Relaxed structures from a DFT study of an adlayer of CH3 on Al/Cu-terminated θ-CuAl2(101)

They can include metastable forms and reference structures, such as a clean host or a free molecule. Learned potentials proposed many of the starting structures, and made any amorphous part.

A slab (Al48CCu24H3), relaxed in rev-vdW-DF2 with the first 30 atoms held:
76
Lattice="12.0884 0 0 -3.0221 11.6434 0 0 0 22.5" pbc="T T F"
Al 3.979 2.763 6
Al 10.023 2.763 6
Al 0.957 6.644 6
Al 7.001 6.644 6
Al -2.065 10.525 6
Al 3.979 10.525 6
Cu 0 1.254 6.348
Cu 6.044 1.254 6.348
Cu 3.022 5.135 6.348
Cu 9.066 5.135 6.348
Cu 0 9.016 6.348
Cu 6.044 9.016 6.348
Al 0.957 3.626 6.696
Al 7.001 3.626 6.696
Al 3.979 7.507 6.696
Al 10.023 7.507 6.696
Al 0.957 11.388 6.696
Al 7.001 11.388 6.696
Al 2.065 1.235 7.896
Al 8.11 1.235 7.896
Al -0.957 5.116 7.896
Al 5.088 5.116 7.896
Al 2.065 8.997 7.896
Al 8.11 8.997 7.896
Cu 3.022 3.607 8.244
Cu 9.066 3.607 8.244
Cu 0 7.488 8.244
Cu 6.044 7.488 8.244
Cu 3.022 11.369 8.244
Cu 9.066 11.369 8.244
Al 5.095 2.089 8.627
Al 11.091 2.075 8.591
Al 2.043 5.957 8.59
Al 8.098 5.968 8.592
Al -0.978 9.84 8.592
Al 5.059 9.834 8.581
Al 0.96 3.558 9.749
Al 3.978 7.449 9.748
Al 7.019 11.307 9.71
Al 7.027 3.605 9.764
Al 10.04 7.447 9.761
Al 0.964 11.322 9.76
Cu 3.007 2.041 10.145
Cu -0.023 5.915 10.144
Cu 6.018 5.941 10.123
Cu 2.999 9.8 10.144
Cu 9.054 9.797 10.149
Cu 9.027 2.049 10.195
Al 0.986 0.471 10.5
Al 7.002 0.485 10.518
Al 3.959 4.402 10.48
Al 10.011 4.368 10.52
Al 7.025 8.247 10.491
Al 0.949 8.252 10.508
Al 11.12 1.981 11.582
Al 5.043 9.705 11.626
Al 5.023 2.024 11.668
Al 2.004 5.879 11.657
Al 8.034 5.867 11.663
Al -1.007 9.751 11.658
Cu 9.133 0.334 11.949
Cu 3.047 0.424 12.034
Cu 0.02 4.296 12.03
Cu 6.004 4.34 11.982
Cu 3.025 8.183 12.029
Cu 9.095 8.161 12.033
Al 1.668 2.515 12.34
Al 7.674 2.578 12.335
Al -1.367 6.373 12.344
Al 4.679 6.417 12.341
Al 1.651 10.269 12.343
Al 7.724 10.218 12.361
C 8.311 2.213 14.19
H 8.706 1.202 14.378
H 9.112 2.935 14.42
H 7.47 2.386 14.879

A slab (Al48CCu24H3), relaxed in rev-vdW-DF2 with the first 30 atoms held:
76
Lattice="12.0884 0 0 -3.0221 11.6434 0 0 0 22.5" pbc="T T F"
Al 3.979 2.763 6
Al 10.023 2.763 6
Al 0.957 6.644 6
Al 7.001 6.644 6
Al -2.065 10.525 6
Al 3.979 10.525 6
Cu 0 1.254 6.348
Cu 6.044 1.254 6.348
Cu 3.022 5.135 6.348
Cu 9.066 5.135 6.348
Cu 0 9.016 6.348
Cu 6.044 9.016 6.348
Al 0.957 3.626 6.696
Al 7.001 3.626 6.696
Al 3.979 7.507 6.696
Al 10.023 7.507 6.696
Al 0.957 11.388 6.696
Al 7.001 11.388 6.696
Al 2.065 1.235 7.896
Al 8.11 1.235 7.896
Al -0.957 5.116 7.896
Al 5.088 5.116 7.896
Al 2.065 8.997 7.896
Al 8.11 8.997 7.896
Cu 3.022 3.607 8.244
Cu 9.066 3.607 8.244
Cu 0 7.488 8.244
Cu 6.044 7.488 8.244
Cu 3.022 11.369 8.244
Cu 9.066 11.369 8.244
Al 5.095 2.089 8.628
Al 11.091 2.074 8.591
Al 2.043 5.957 8.59
Al 8.098 5.968 8.592
Al -0.978 9.84 8.592
Al 5.059 9.833 8.581
Al 0.96 3.558 9.749
Al 3.979 7.449 9.748
Al 7.019 11.307 9.71
Al 7.027 3.605 9.765
Al 10.04 7.447 9.761
Al 0.964 11.322 9.76
Cu 3.007 2.041 10.145
Cu -0.023 5.915 10.144
Cu 6.018 5.941 10.123
Cu 2.998 9.8 10.144
Cu 9.053 9.796 10.149
Cu 9.027 2.048 10.194
Al 0.985 0.471 10.501
Al 7.002 0.484 10.517
Al 3.959 4.402 10.48
Al 10.011 4.368 10.52
Al 7.025 8.247 10.491
Al 0.949 8.252 10.508
Al 11.119 1.982 11.584
Al 5.043 9.704 11.625
Al 5.022 2.023 11.668
Al 2.005 5.88 11.657
Al 8.035 5.867 11.662
Al -1.007 9.751 11.659
Cu 9.13 0.333 11.948
Cu 3.046 0.423 12.034
Cu 0.021 4.296 12.029
Cu 6.005 4.338 11.982
Cu 3.025 8.182 12.029
Cu 9.095 8.161 12.033
Al 1.668 2.515 12.34
Al 7.674 2.573 12.334
Al -1.367 6.373 12.344
Al 4.679 6.416 12.341
Al 1.652 10.27 12.342
Al 7.724 10.22 12.361
C 8.303 2.196 14.189
H 8.705 1.187 14.373
H 9.094 2.923 14.435
H 7.454 2.354 14.872

A slab (Al48C4Cu24H12), relaxed in rev-vdW-DF2 with the first 30 atoms held:
88
Lattice="12.0884 0 0 -3.0221 11.6434 0 0 0 22.5" pbc="T T F"
Al 3.979 2.763 6
Al 10.023 2.763 6
Al 0.957 6.644 6
Al 7.001 6.644 6
Al -2.065 10.525 6
Al 3.979 10.525 6
Cu 0 1.254 6.348
Cu 6.044 1.254 6.348
Cu 3.022 5.135 6.348
Cu 9.066 5.135 6.348
Cu 0 9.016 6.348
Cu 6.044 9.016 6.348
Al 0.957 3.626 6.696
Al 7.001 3.626 6.696
Al 3.979 7.507 6.696
Al 10.023 7.507 6.696
Al 0.957 11.388 6.696
Al 7.001 11.388 6.696
Al 2.065 1.235 7.896
Al 8.11 1.235 7.896
Al -0.957 5.116 7.896
Al 5.088 5.116 7.896
Al 2.065 8.997 7.896
Al 8.11 8.997 7.896
Cu 3.022 3.607 8.244
Cu 9.066 3.607 8.244
Cu 0 7.488 8.244
Cu 6.044 7.488 8.244
Cu 3.022 11.369 8.244
Cu 9.066 11.369 8.244
Al 5.048 2.067 8.581
Al 11.092 2.067 8.581
Al 2.042 5.954 8.627
Al 8.086 5.954 8.627
Al -0.991 9.84 8.603
Al 5.053 9.839 8.603
Al 0.974 3.535 9.703
Al 7.018 3.535 9.703
Al 4.001 7.471 9.74
Al 10.045 7.471 9.74
Al 0.949 11.365 9.732
Al 6.993 11.365 9.732
Cu 2.981 2.031 10.123
Cu 9.025 2.031 10.123
Cu -0.062 5.909 10.184
Cu 5.982 5.909 10.184
Cu 2.946 9.828 10.16
Cu 8.99 9.828 10.16
Al 0.917 0.513 10.488
Al 6.961 0.513 10.488
Al 3.988 4.315 10.504
Al 10.032 4.315 10.504
Al 0.928 8.239 10.484
Al 6.972 8.239 10.484
Al 2.01 5.827 11.581
Al 8.054 5.827 11.581
Al -1.021 9.778 11.556
Al 5.023 9.778 11.556
Al 4.975 1.916 11.699
Al 11.019 1.916 11.699
Cu 0.044 4.18 11.932
Cu 6.088 4.18 11.932
Cu 3.002 8.146 11.933
Cu 9.046 8.145 11.932
Cu 2.977 0.413 11.995
Cu 9.021 0.413 11.995
Al -1.403 6.36 12.323
Al 4.641 6.361 12.323
Al 1.601 10.31 12.308
Al 7.646 10.311 12.308
Al 1.643 2.436 12.37
Al 7.687 2.437 12.37
H 2.809 8.661 14.139
H 8.854 8.664 14.139
C 2.251 9.617 14.079
C 8.296 9.62 14.079
C -0.844 6.192 14.234
C 5.201 6.19 14.232
H -0.034 6.919 14.414
H 6.006 6.922 14.415
H -0.475 5.194 14.512
H 5.577 5.194 14.508
H 2.914 10.392 14.499
H 8.961 10.395 14.497
H 1.366 9.509 14.727
H 7.413 9.514 14.729
H 4.349 6.433 14.888
H 10.395 6.443 14.888

A slab (Al48C4Cu24H12), relaxed in rev-vdW-DF2 with the first 30 atoms held:
88
Lattice="12.0884 0 0 -3.0221 11.6434 0 0 0 22.5" pbc="T T F"
Al 3.979 2.763 6
Al 10.023 2.763 6
Al 0.957 6.644 6
Al 7.001 6.644 6
Al -2.065 10.525 6
Al 3.979 10.525 6
Cu 0 1.254 6.348
Cu 6.044 1.254 6.348
Cu 3.022 5.135 6.348
Cu 9.066 5.135 6.348
Cu 0 9.016 6.348
Cu 6.044 9.016 6.348
Al 0.957 3.626 6.696
Al 7.001 3.626 6.696
Al 3.979 7.507 6.696
Al 10.023 7.507 6.696
Al 0.957 11.388 6.696
Al 7.001 11.388 6.696
Al 2.065 1.235 7.896
Al 8.11 1.235 7.896
Al -0.957 5.116 7.896
Al 5.088 5.116 7.896
Al 2.065 8.997 7.896
Al 8.11 8.997 7.896
Cu 3.022 3.607 8.244
Cu 9.066 3.607 8.244
Cu 0 7.488 8.244
Cu 6.044 7.488 8.244
Cu 3.022 11.369 8.244
Cu 9.066 11.369 8.244
Al 5.05 2.066 8.621
Al 11.113 2.088 8.608
Al 2.012 5.954 8.58
Al 8.092 5.953 8.603
Al -1.013 9.832 8.576
Al 5.075 9.839 8.619
Al 6.993 3.595 9.735
Al 3.978 7.435 9.746
Al 10.034 7.477 9.674
Al 0.972 11.291 9.7
Al 7.023 11.358 9.73
Al 0.976 3.6 9.753
Cu 5.999 5.916 10.118
Cu 2.988 9.778 10.134
Cu 2.96 2.031 10.19
Cu 8.989 2.059 10.154
Cu -0.074 5.939 10.16
Cu 8.999 9.803 10.18
Al 0.971 0.43 10.506
Al 6.967 0.482 10.48
Al 3.971 4.356 10.486
Al 9.97 4.383 10.472
Al 0.962 8.229 10.494
Al 6.976 8.23 10.492
Al 11.079 1.969 11.523
Al 2.028 5.866 11.54
Al 5.016 1.993 11.625
Al -1.011 9.664 11.6
Al 4.99 9.725 11.649
Al 7.972 5.819 11.698
Cu 3.087 0.298 11.932
Cu 9.037 0.385 11.931
Cu 9.061 8.089 11.915
Cu -0.018 4.266 11.951
Cu 5.991 4.304 12
Cu 3.035 8.146 12.03
Al 1.61 2.456 12.323
Al 7.637 2.553 12.305
Al -1.441 6.352 12.302
Al 4.67 6.371 12.341
Al 7.642 10.255 12.316
Al 1.654 10.176 12.358
C -0.743 5.582 14.036
C 8.34 1.917 14.077
H -0.133 4.656 14.092
H 8.887 0.956 14.15
C 2.097 2.249 14.25
C 8.235 10.003 14.209
H 9.027 2.698 14.444
H 8.64 9.008 14.447
H 9.024 10.747 14.415
H 2.498 1.258 14.511
H 2.868 3.001 14.49
H -0.124 6.375 14.488
H 10.461 5.405 14.67
H 7.477 1.845 14.759
H 1.211 2.441 14.875
H 7.382 10.197 14.878

A slab (Al48C4Cu24H12), relaxed in rev-vdW-DF2 with the first 30 atoms held:
88
Lattice="12.0884 0 0 -3.0221 11.6434 0 0 0 22.5" pbc="T T F"
Al 3.979 2.763 6
Al 10.023 2.763 6
Al 0.957 6.644 6
Al 7.001 6.644 6
Al -2.065 10.525 6
Al 3.979 10.525 6
Cu 0 1.254 6.348
Cu 6.044 1.254 6.348
Cu 3.022 5.135 6.348
Cu 9.066 5.135 6.348
Cu 0 9.016 6.348
Cu 6.044 9.016 6.348
Al 0.957 3.626 6.696
Al 7.001 3.626 6.696
Al 3.979 7.507 6.696
Al 10.023 7.507 6.696
Al 0.957 11.388 6.696
Al 7.001 11.388 6.696
Al 2.065 1.235 7.896
Al 8.11 1.235 7.896
Al -0.957 5.116 7.896
Al 5.088 5.116 7.896
Al 2.065 8.997 7.896
Al 8.11 8.997 7.896
Cu 3.022 3.607 8.244
Cu 9.066 3.607 8.244
Cu 0 7.488 8.244
Cu 6.044 7.488 8.244
Cu 3.022 11.369 8.244
Cu 9.066 11.369 8.244
Al 5.049 2.066 8.621
Al 11.113 2.088 8.608
Al 2.012 5.954 8.58
Al 8.092 5.953 8.603
Al -1.013 9.832 8.576
Al 5.076 9.839 8.619
Al 6.993 3.594 9.733
Al 3.979 7.435 9.746
Al 10.033 7.477 9.674
Al 0.972 11.29 9.7
Al 7.023 11.358 9.733
Al 0.976 3.6 9.753
Cu 6 5.915 10.119
Cu 2.988 9.777 10.133
Cu 2.96 2.031 10.19
Cu 8.989 2.058 10.154
Cu -0.073 5.939 10.16
Cu 8.999 9.802 10.18
Al 0.971 0.429 10.506
Al 6.969 0.481 10.478
Al 3.972 4.355 10.486
Al 9.97 4.382 10.472
Al 0.962 8.228 10.494
Al 6.977 8.228 10.492
Al 11.08 1.97 11.522
Al 2.029 5.866 11.54
Al 5.016 1.991 11.624
Al -1.01 9.663 11.6
Al 4.99 9.725 11.647
Al 7.973 5.818 11.699
Cu 3.087 0.297 11.932
Cu 9.037 0.387 11.937
Cu 9.062 8.088 11.916
Cu -0.017 4.267 11.952
Cu 5.992 4.302 12.002
Cu 3.036 8.145 12.03
Al 1.611 2.455 12.323
Al 7.635 2.548 12.303
Al -1.441 6.35 12.302
Al 4.67 6.369 12.341
Al 7.639 10.251 12.316
Al 1.654 10.176 12.358
C -0.746 5.573 14.034
H 8.898 0.928 14.131
C 8.336 1.881 14.066
H -0.131 4.649 14.089
C 2.096 2.247 14.25
C 8.227 9.988 14.208
H 8.647 8.996 14.439
H 9.002 10.742 14.428
H 2.509 1.26 14.508
H 9.007 2.665 14.455
H 2.856 3.007 14.495
H -0.131 6.366 14.492
H 7.468 1.782 14.738
H 10.457 5.389 14.664
H 1.206 2.424 14.874
H 7.367 10.159 14.875

A slab (Al48C4Cu24H12), relaxed in rev-vdW-DF2 with the first 30 atoms held:
88
Lattice="12.0884 0 0 -3.0221 11.6434 0 0 0 22.5" pbc="T T F"
Al 3.979 2.763 6
Al 10.023 2.763 6
Al 0.957 6.644 6
Al 7.001 6.644 6
Al -2.065 10.525 6
Al 3.979 10.525 6
Cu 0 1.254 6.348
Cu 6.044 1.254 6.348
Cu 3.022 5.135 6.348
Cu 9.066 5.135 6.348
Cu 0 9.016 6.348
Cu 6.044 9.016 6.348
Al 0.957 3.626 6.696
Al 7.001 3.626 6.696
Al 3.979 7.507 6.696
Al 10.023 7.507 6.696
Al 0.957 11.388 6.696
Al 7.001 11.388 6.696
Al 2.065 1.235 7.896
Al 8.11 1.235 7.896
Al -0.957 5.116 7.896
Al 5.088 5.116 7.896
Al 2.065 8.997 7.896
Al 8.11 8.997 7.896
Cu 3.022 3.607 8.244
Cu 9.066 3.607 8.244
Cu 0 7.488 8.244
Cu 6.044 7.488 8.244
Cu 3.022 11.369 8.244
Cu 9.066 11.369 8.244
Al 5.048 2.067 8.581
Al 11.092 2.067 8.581
Al 2.043 5.955 8.628
Al 8.086 5.954 8.627
Al -0.991 9.84 8.603
Al 5.053 9.84 8.603
Al 0.974 3.535 9.703
Al 7.018 3.535 9.703
Al 4.001 7.472 9.743
Al 10.045 7.471 9.74
Al 0.949 11.365 9.732
Al 6.993 11.365 9.732
Cu 2.981 2.031 10.124
Cu 9.025 2.031 10.123
Cu -0.062 5.909 10.184
Cu 5.982 5.909 10.184
Cu 2.947 9.828 10.159
Cu 8.991 9.828 10.16
Al 0.918 0.513 10.489
Al 6.961 0.513 10.489
Al 3.988 4.315 10.504
Al 10.032 4.315 10.504
Al 0.929 8.239 10.483
Al 6.973 8.239 10.484
Al 2.01 5.828 11.582
Al 8.054 5.827 11.582
Al -1.021 9.777 11.556
Al 5.024 9.779 11.555
Al 4.975 1.917 11.699
Al 11.019 1.917 11.699
Cu 0.044 4.181 11.931
Cu 6.088 4.18 11.931
Cu 3.001 8.147 11.935
Cu 9.047 8.146 11.933
Cu 2.977 0.413 11.997
Cu 9.021 0.414 11.996
Al -1.4 6.361 12.323
Al 4.644 6.361 12.323
Al 1.601 10.31 12.306
Al 7.646 10.311 12.307
Al 1.642 2.437 12.371
Al 7.686 2.437 12.371
H 2.816 8.65 14.131
H 8.856 8.663 14.139
C 2.254 9.605 14.073
C 8.297 9.619 14.079
C -0.838 6.198 14.233
C 5.206 6.206 14.233
H -0.032 6.929 14.413
H 6.012 6.938 14.409
H -0.461 5.202 14.511
H 5.583 5.211 14.515
H 2.914 10.379 14.498
H 8.961 10.394 14.497
H 1.37 9.49 14.72
H 7.413 9.512 14.727
H 10.4 6.442 14.889
H 4.357 6.453 14.889

A slab (Al48C6Cu24H18), relaxed in rev-vdW-DF2 with the first 30 atoms held:
96
Lattice="12.0884 0 0 -3.0221 11.6434 0 0 0 22.5" pbc="T T F"
Al 3.979 2.763 6
Al 10.023 2.763 6
Al 0.957 6.644 6
Al 7.001 6.644 6
Al -2.065 10.525 6
Al 3.979 10.525 6
Cu 0 1.254 6.348
Cu 6.044 1.254 6.348
Cu 3.022 5.135 6.348
Cu 9.066 5.135 6.348
Cu 0 9.016 6.348
Cu 6.044 9.016 6.348
Al 0.957 3.626 6.696
Al 7.001 3.626 6.696
Al 3.979 7.507 6.696
Al 10.023 7.507 6.696
Al 0.957 11.388 6.696
Al 7.001 11.388 6.696
Al 2.065 1.235 7.896
Al 8.11 1.235 7.896
Al -0.957 5.116 7.896
Al 5.088 5.116 7.896
Al 2.065 8.997 7.896
Al 8.11 8.997 7.896
Cu 3.022 3.607 8.244
Cu 9.066 3.607 8.244
Cu 0 7.488 8.244
Cu 6.044 7.488 8.244
Cu 3.022 11.369 8.244
Cu 9.066 11.369 8.244
Al 5.038 2.065 8.601
Al 11.095 2.082 8.603
Al 8.06 5.946 8.601
Al 2.029 5.963 8.602
Al -1.006 9.827 8.601
Al 5.051 9.844 8.602
Al 0.967 3.594 9.735
Al 7 3.585 9.665
Al 3.989 7.475 9.735
Al 10.022 7.466 9.664
Al 0.956 11.348 9.664
Al 7.011 11.356 9.736
Cu 2.938 2.033 10.175
Cu 8.977 2.048 10.151
Cu -0.089 5.929 10.151
Cu 5.96 5.915 10.175
Cu 2.933 9.81 10.151
Cu 8.982 9.796 10.175
Al 0.939 0.439 10.489
Al 6.957 0.479 10.463
Al 3.961 4.321 10.489
Al 9.979 4.361 10.463
Al 0.913 8.241 10.463
Al 6.983 8.202 10.489
Al 11.062 1.967 11.529
Al 1.996 5.848 11.529
Al 5.019 9.729 11.529
Al 4.98 1.912 11.633
Al 8.002 5.793 11.634
Al -1.064 9.675 11.633
Cu 3.014 0.312 11.908
Cu 9.04 0.376 11.941
Cu 6.035 4.193 11.908
Cu -0.026 4.257 11.941
Cu 2.996 8.138 11.941
Cu 9.057 8.074 11.907
Al 1.591 2.46 12.316
Al 7.62 2.458 12.298
Al -1.447 6.34 12.299
Al 4.613 6.34 12.316
Al 1.575 10.22 12.298
Al 7.636 10.222 12.317
C 8.3 1.704 14.046
C -0.767 5.589 14.048
C 2.255 9.466 14.046
H 8.912 0.78 14.103
H -0.154 4.666 14.106
H 2.868 8.543 14.104
C 2.1 2.24 14.239
C 5.12 6.12 14.239
C 8.143 10.008 14.24
H 2.508 1.251 14.496
H 8.913 2.5 14.502
H 2.869 2.995 14.473
H 5.526 5.13 14.496
H -0.154 6.386 14.502
H 5.891 6.873 14.474
H 8.55 9.018 14.5
H 2.867 10.263 14.503
H 8.914 10.762 14.473
H 7.412 1.527 14.673
H 10.434 5.414 14.676
H 1.366 9.289 14.672
H 1.219 2.428 14.873
H 4.239 6.308 14.873
H 7.263 10.198 14.874

A slab (Al48C6Cu24H18), relaxed in rev-vdW-DF2 with the first 30 atoms held:
96
Lattice="12.0884 0 0 -3.0221 11.6434 0 0 0 22.5" pbc="T T F"
Al 3.979 2.763 6
Al 10.023 2.763 6
Al 0.957 6.644 6
Al 7.001 6.644 6
Al -2.065 10.525 6
Al 3.979 10.525 6
Cu 0 1.254 6.348
Cu 6.044 1.254 6.348
Cu 3.022 5.135 6.348
Cu 9.066 5.135 6.348
Cu 0 9.016 6.348
Cu 6.044 9.016 6.348
Al 0.957 3.626 6.696
Al 7.001 3.626 6.696
Al 3.979 7.507 6.696
Al 10.023 7.507 6.696
Al 0.957 11.388 6.696
Al 7.001 11.388 6.696
Al 2.065 1.235 7.896
Al 8.11 1.235 7.896
Al -0.957 5.116 7.896
Al 5.088 5.116 7.896
Al 2.065 8.997 7.896
Al 8.11 8.997 7.896
Cu 3.022 3.607 8.244
Cu 9.066 3.607 8.244
Cu 0 7.488 8.244
Cu 6.044 7.488 8.244
Cu 3.022 11.369 8.244
Cu 9.066 11.369 8.244
Al 5.037 2.064 8.601
Al 11.095 2.082 8.601
Al 8.059 5.946 8.601
Al 2.029 5.963 8.602
Al -1.006 9.827 8.601
Al 5.05 9.844 8.602
Al 0.967 3.594 9.736
Al 7 3.585 9.664
Al 3.988 7.475 9.737
Al 10.022 7.465 9.663
Al 0.956 11.347 9.664
Al 7.012 11.355 9.732
Cu 2.938 2.032 10.176
Cu 8.977 2.048 10.151
Cu -0.089 5.928 10.151
Cu 5.959 5.915 10.175
Cu 2.933 9.81 10.152
Cu 8.982 9.795 10.175
Al 0.941 0.437 10.488
Al 6.957 0.479 10.464
Al 3.961 4.319 10.488
Al 9.98 4.36 10.463
Al 0.915 8.24 10.462
Al 6.983 8.202 10.49
Al 11.062 1.965 11.527
Al 1.995 5.847 11.528
Al 5.018 9.729 11.531
Al 4.981 1.913 11.634
Al 8.002 5.793 11.632
Al -1.063 9.672 11.632
Cu 3.016 0.311 11.909
Cu 9.041 0.374 11.937
Cu 6.035 4.194 11.906
Cu -0.025 4.256 11.943
Cu 2.996 8.139 11.945
Cu 9.059 8.073 11.907
Al 1.585 2.453 12.316
Al 7.621 2.461 12.299
Al -1.447 6.338 12.298
Al 4.609 6.336 12.316
Al 1.574 10.216 12.298
Al 7.636 10.224 12.317
C -0.768 5.581 14.046
C 2.248 9.447 14.043
H 8.909 0.802 14.116
C 8.305 1.73 14.054
H -0.155 4.657 14.104
H 2.867 8.527 14.1
C 2.082 2.205 14.238
C 5.111 6.095 14.238
C 8.152 10.012 14.238
H 2.501 1.217 14.481
H 8.926 2.527 14.495
H 2.838 2.966 14.496
H 5.517 5.102 14.485
H -0.158 6.377 14.504
H 5.879 6.847 14.486
H 8.525 9.011 14.503
H 2.851 10.243 14.51
H 8.951 10.741 14.457
H 7.419 1.568 14.689
H 10.43 5.402 14.67
H 1.355 9.258 14.66
H 1.191 2.367 14.866
H 4.226 6.274 14.87
H 7.284 10.24 14.877

A slab (Al48C6Cu24H18), relaxed in rev-vdW-DF2 with the first 30 atoms held:
96
Lattice="12.0884 0 0 -3.0221 11.6434 0 0 0 22.5" pbc="T T F"
Al 3.979 2.763 6
Al 10.023 2.763 6
Al 0.957 6.644 6
Al 7.001 6.644 6
Al -2.065 10.525 6
Al 3.979 10.525 6
Cu 0 1.254 6.348
Cu 6.044 1.254 6.348
Cu 3.022 5.135 6.348
Cu 9.066 5.135 6.348
Cu 0 9.016 6.348
Cu 6.044 9.016 6.348
Al 0.957 3.626 6.696
Al 7.001 3.626 6.696
Al 3.979 7.507 6.696
Al 10.023 7.507 6.696
Al 0.957 11.388 6.696
Al 7.001 11.388 6.696
Al 2.065 1.235 7.896
Al 8.11 1.235 7.896
Al -0.957 5.116 7.896
Al 5.088 5.116 7.896
Al 2.065 8.997 7.896
Al 8.11 8.997 7.896
Cu 3.022 3.607 8.244
Cu 9.066 3.607 8.244
Cu 0 7.488 8.244
Cu 6.044 7.488 8.244
Cu 3.022 11.369 8.244
Cu 9.066 11.369 8.244
Al 5.043 2.076 8.601
Al 11.082 2.067 8.602
Al 2.017 5.949 8.605
Al 8.069 5.959 8.605
Al -0.997 9.84 8.605
Al 5.038 9.829 8.605
Al 0.958 3.585 9.672
Al 7.011 3.587 9.703
Al 3.981 7.466 9.674
Al 10.034 7.47 9.712
Al 7.003 11.349 9.674
Al 0.964 11.355 9.72
Cu 2.93 2.048 10.158
Cu 8.979 2.038 10.173
Cu -0.086 5.917 10.173
Cu 5.954 5.928 10.158
Cu 2.932 9.801 10.171
Cu 8.974 9.809 10.158
Al 0.912 0.476 10.468
Al 6.973 0.451 10.486
Al 9.997 4.33 10.486
Al 3.933 4.358 10.473
Al 0.926 8.212 10.485
Al 6.955 8.238 10.471
Al 11.026 1.921 11.619
Al 5.006 1.956 11.551
Al 1.96 5.801 11.626
Al 8.026 5.831 11.558
Al -1.04 9.719 11.552
Al 4.98 9.685 11.618
Cu 9.051 0.32 11.903
Cu 2.994 0.361 11.926
Cu -0.013 4.2 11.905
Cu 6.023 4.232 11.905
Cu 3.004 8.083 11.897
Cu 9.04 8.117 11.915
Al 1.575 2.464 12.308
Al 7.634 2.468 12.322
Al -1.436 6.343 12.32
Al 4.606 6.352 12.315
Al 1.585 10.225 12.318
Al 7.621 10.226 12.311
C 2.228 1.79 14.091
C 5.242 5.809 14.141
C 8.267 9.605 14.113
H 2.8 0.846 14.162
C 8.173 2.177 14.227
C -0.913 6.076 14.232
H 8.826 8.655 14.199
C 2.114 9.958 14.229
H 5.779 4.85 14.252
H 8.601 1.188 14.45
H 2.875 2.579 14.511
H 8.93 2.938 14.482
H -0.458 5.1 14.461
H 5.921 6.602 14.497
H -0.181 6.859 14.494
H 2.576 8.984 14.455
H 8.924 10.398 14.509
H 2.841 10.745 14.488
H 1.34 1.674 14.733
H 4.361 5.772 14.801
H 7.38 9.518 14.761
H 7.292 2.325 14.872
H 10.284 6.201 14.868
H 1.224 10.075 14.867

A slab (Al48C6Cu24H18), relaxed in rev-vdW-DF2 with the first 30 atoms held:
96
Lattice="12.0884 0 0 -3.0221 11.6434 0 0 0 22.5" pbc="T T F"
Al 3.979 2.763 6
Al 10.023 2.763 6
Al 0.957 6.644 6
Al 7.001 6.644 6
Al -2.065 10.525 6
Al 3.979 10.525 6
Cu 0 1.254 6.348
Cu 6.044 1.254 6.348
Cu 3.022 5.135 6.348
Cu 9.066 5.135 6.348
Cu 0 9.016 6.348
Cu 6.044 9.016 6.348
Al 0.957 3.626 6.696
Al 7.001 3.626 6.696
Al 3.979 7.507 6.696
Al 10.023 7.507 6.696
Al 0.957 11.388 6.696
Al 7.001 11.388 6.696
Al 2.065 1.235 7.896
Al 8.11 1.235 7.896
Al -0.957 5.116 7.896
Al 5.088 5.116 7.896
Al 2.065 8.997 7.896
Al 8.11 8.997 7.896
Cu 3.022 3.607 8.244
Cu 9.066 3.607 8.244
Cu 0 7.488 8.244
Cu 6.044 7.488 8.244
Cu 3.022 11.369 8.244
Cu 9.066 11.369 8.244
Al 5.037 2.065 8.601
Al 11.095 2.082 8.602
Al 8.06 5.946 8.601
Al 2.029 5.963 8.602
Al -1.007 9.827 8.601
Al 5.051 9.844 8.602
Al 0.967 3.594 9.733
Al 7 3.585 9.664
Al 3.989 7.475 9.733
Al 10.022 7.466 9.664
Al 0.956 11.347 9.664
Al 7.011 11.356 9.734
Cu 2.937 2.034 10.175
Cu 8.977 2.048 10.152
Cu -0.089 5.929 10.152
Cu 5.96 5.915 10.175
Cu 2.933 9.81 10.152
Cu 8.982 9.796 10.175
Al 0.938 0.44 10.489
Al 6.958 0.479 10.464
Al 3.961 4.321 10.489
Al 9.98 4.36 10.464
Al 0.913 8.241 10.464
Al 6.983 8.202 10.489
Al 11.061 1.966 11.531
Al 1.995 5.847 11.531
Al 5.017 9.728 11.53
Al 4.981 1.913 11.632
Al 8.003 5.793 11.632
Al -1.063 9.675 11.632
Cu 3.013 0.313 11.906
Cu 9.041 0.374 11.94
Cu 6.036 4.194 11.907
Cu -0.025 4.255 11.94
Cu 2.997 8.137 11.939
Cu 9.058 8.075 11.906
Al 1.589 2.459 12.317
Al 7.62 2.459 12.299
Al -1.446 6.34 12.299
Al 4.612 6.341 12.316
Al 1.576 10.222 12.299
Al 7.633 10.221 12.317
H 8.903 0.788 14.113
C 8.296 1.714 14.052
H -0.163 4.673 14.115
C -0.771 5.598 14.053
H 2.863 8.558 14.115
C 2.254 9.484 14.053
C 2.099 2.226 14.237
C 5.126 6.114 14.237
C 8.142 9.989 14.238
H 2.501 1.233 14.489
H 8.911 2.511 14.504
H 2.873 2.975 14.476
H 5.529 5.122 14.49
H -0.156 6.396 14.504
H 5.9 6.864 14.471
H 8.544 8.996 14.49
H 2.87 10.282 14.502
H 8.916 10.738 14.476
H 7.406 1.545 14.68
H 10.428 5.429 14.681
H 1.366 9.315 14.683
H 1.22 2.415 14.873
H 4.247 6.304 14.873
H 7.262 10.178 14.873
